{"compound": "La3CrN5", "space_group": "I4/mcm, tetragonal", "method": "r2SCAN", "ab-plane hole mass [m_0]": 0.68, "hole effective mass along c [m_0]": 4.0}